bare NiAl(110), reaction C4H9S* → C4H9* + S* at a full inhibitor layer of butanethiol (bound by BuSH → C4H9S* + ½ H2; 6.5 per nm²), 0.92 nm² cell
functional: r²SCAN+rVV10
Bader charge of the reacting Ni atom at the transition state: -0.75 e
Bader charge of the reacting C atom at the transition state: -0.14 e
Bader charge of the reacting S atom at the transition state: -0.90 e